{"compound": "a-InGaZnO4 cooled at a rate of 270 × 10¹² K/s", "system": "O atom (bonded to 2 In and 2 Zn; 3.92 Å from the defect) at interstitial H (charge +1; as a hydroxyl; nearest metals Ga at 2.4 Å, Zn at 2.6 Å, Ga at 2.6 Å, In at 2.7 Å and In at 2.7 Å)", "method": "DFT (r2SCAN)", "remark": "not checked against measurements; a learned potential made the glass; without the cell's charged background, about 0.2 eV higher per unit of positive charge; with the core hole its sign may differ", "initial-state oxygen 1s core-electron binding energy minus its mean value in the film without defects [eV]": -0.50, "O 1s binding energy shift in the initial-state approximation, relative to the same atom without the defect [eV]": 0.07}